Calculated properties

We ran PBEsol+D3(BJ) on K2LiF3 (C2/c, no. 15) (remark: doubtful: the cell and its end members may not have kept one structure) and found that its ΔE_mix vs. Fm-3m KF and Fm-3m LiF is 120.8 meV/atom.